Simulation summary

With DFT-PBEsol, we obtain for AlGa₃In₂N₆ (space group #146) a computed maximum gap around the Fermi energy of 1.212 eV and a computed energy gap between occupied and unoccupied states of 1.212 eV. With r²SCAN+rVV10, we obtain for a Mg dopant on a Ni site (Mg_Ni) in trirutile nickel tantalate (site fraction 1/4) a substitutional energy of -3.97 eV. Calculations on Al₄GaN₂P₃ (space group #119) with MACE-MPA-0+D3(BJ) (machine-learned potential) yield a B0 of 115 GPa. With DFT-r2SCAN, we obtain for a GaMg₂(10-10) slab (space group #189) (slab thickness = 6.7 Å) (remark: doubtful) an average DOS within approximately ±0.2 eV of the Fermi level of 0.269 states/eV per atom. Calculations on a vanadium dopant on a Ti site in Al₂NTi₆ (space group #225) (site fraction 1/24) with DFT-PBEsol yield a unit cell dimension a of 8.084 angstrom, an average distance from the dopant atom to the nearest neighboring atom of 2.039 angstrom and a relative change in mean atomic volume of -0.736 %. With r²SCAN+rVV10, we obtain for a Cr dopant on an In site (Cr_In) in wurtzite indium monoarsenide (site fraction 1/18) a net spin magnetic moment per cell of 2.992 μ_B and a largest local spin magnetic moment μ_spin of 3.194 μ_B. Calculations on Cu₄O₄S₃SeY₄ (space group #107) with DFT-PBEsol yield a reciprocal of the direction-averaged inverse hole effective mass of 0.679 m_0, a shear modulus (VRH average) of 43.71 GPa, a VRH Young's modulus of 114.3 GPa, a highest phonon frequency at q = 0 for the cell used in the calculation of 607.3 cm^-1, a ΔH_mix relative to YCuOSe (P4/nmm) and YCuOS (P4/nmm) of 1.648 meV/atom and a Hill-averaged Poisson ratio of 0.307. Calculations on a Hf dopant on a Ti site (Hf_Ti) in IrMoTiZr (space group #216) (site fraction 1/8) with DFT (LDA) yield an average DOS within approximately ±0.4 eV of the Fermi level of 0.775 states/eV per atom.